{"formula": "HfO₂ in the tetragonal P42/nmc structure with Ca replacing 3.12% of the cations, charge-balanced by vacancies on 1.56% of the O sites", "case": "zero external stress, random alloy modelled by one Hf₃₁CaO₆₃ SQS", "xc": "HSE06", "remark": "not checked against measurements; the tetragonal cell is distorted, and is tetragonal only on average", "direction-averaged optical permittivity": 4.36}
{"formula": "benzotriazole adsorbed on bare W(110)", "case": "molecular adsorption, coverage 0.88 nm⁻²", "xc": "rev-vdW-DF2", "remark": "the same calculation in r2SCAN+rVV10 missed its lab check", "energy of adsorption, negative when adsorption is favorable [eV]": -3.78}
{"formula": "surface reaction CH₂CHC(O)CHCCHC(ads) + O(ads) → CHCHC(O)CHCCHC(ads) + OH(ads) on Ni(111)", "xc": "rev-vdW-DF2", "remark": "not checked against measurements", "ΔE of reaction with adsorbates at infinite separation [eV]": 0.31}
{"formula": "aluminium nitride", "sg": "P6₃mc", "case": "Sn substituting for Al at the I2 intrinsic stacking fault on (0001), defect charge of +1", "xc": "HSE06 on r2SCAN geometries", "remark": "not checked against measurements", "dopant segregation energy at the site closest to the fault plane, taken from the side of the polar fault with the lower dopant energy, negative values meaning segregation is favored [eV]": 0.144, "dopant segregation energy at the most favorable site near the fault, taken from the side of the polar fault with the lower dopant energy, negative values meaning segregation is favored [eV]": -0.003}
{"formula": "gaseous SiMe(NEt2)", "case": "name: (diethylamido)(methyl)silicon", "xc": "binary-encounter-Bethe (BEB) theory on Hartree-Fock orbitals with an ωB97M-V threshold", "remark": "not checked against measurements", "total electron-impact ionization cross section at 8 eV [Å²]": 0.0324, "total electron-impact ionization cross section at 10 eV [Å²]": 0.701, "total electron-impact ionization cross section at 12 eV [Å²]": 1.53, "total electron-impact ionization cross section at 15 eV [Å²]": 3.12, "total electron-impact ionization cross section at 20 eV [Å²]": 7.31, "total electron-impact ionization cross section at 30 eV [Å²]": 13.4}
{"formula": "amorphous phase of In-Ga-Zn-O with 10:1:1 cation stoichiometry", "case": "In atom (bonded to 6 O at 2.09 to 2.28 Å), defect-free, melt-quenched sample 4", "xc": "HSE06 on r2SCAN geometries", "remark": "such values missed their lab check, which had only other elements; a learned potential made the glass", "C_Q(¹¹⁵In) [MHz]": 195}
{"formula": "bare NiAl(110)", "case": "C atom (bonded to H and 2 C; one of 4 alike) of intact adsorbed MgCp2, coverage 1.08 per nm²", "xc": "PBEsol ΔSCF on r2SCAN+rVV10 geometries", "remark": "its lab check passed, but had no case like this; partly dissociated, with a bond stretched by over 18%", "C 1s binding energy (referenced to the Fermi level, calibrated to one measured line) [eV]": 283.99}
{"formula": "non-crystalline InGaZnO₄ formed by cooling at 3 kelvin per picosecond", "case": "Ga atom (bonded to 4 O; 3.93 Å from the defect) at an O vacancy holding one H (charge -1; as H on metal; the missing O was bonded to 1 In and 2 Ga; nearest metals Ga at 1.6 Å, In at 1.6 Å, Ga at 2.2 Å, In at 3.1 Å and Ga at 3.6 Å)", "xc": "LAK on r2SCAN geometries", "remark": "such values missed their lab check; a learned potential made the glass; metals trap two of the electrons, and in HSE06 such forms are almost never as stable as charge +1", "⁷¹Ga quadrupolar coupling constant C_Q [MHz]": 25.7}
{"formula": "Si₂H₆ adsorption complex on an amorphous SiO₂ surface carrying Si-CH₃ groups (4.1 groups/nm²)", "case": "molecular adsorption, coverage 0.69 nm⁻²", "xc": "HSE06-D3//r2SCAN+rVV10", "remark": "not checked against measurements; one small patch, and a learned potential made the glass", "energy of adsorption, negative when adsorption is favorable [eV]": -0.57}
{"formula": "one Mo adatom at the triangular-microfaceted B step of the Ru(0001) surface", "xc": "RPBE", "energy at the lower step edge relative to the terrace [eV]": -0.518}
{"formula": "bare (110) face of molybdenum", "case": "dicarbonyl(methylcyclopentadienyl)(nitrosyl)molybdenum adsorbed on a full inhibitor layer of acetylacetone (enol) (bound by Hacac → C5H7O2* + ½ H2; 3.3 per nm²), 10 Pa gas pressure, 1.54 nm² cell", "xc": "transition-state theory on optB88-vdW//r2SCAN+rVV10", "remark": "not checked against measurements; with estimated vibrations", "lg θ_eq for molecular adsorption at 250 °C, with no reactions considered": -7.4}
{"formula": "the gas-phase dissociation RuF2(OH) → RuF2 + OH", "xc": "ωB97M-V//ωB97X-D3(BJ)", "remark": "not checked against measurements", "bond dissociation energy at 0 K [eV]": 2.41}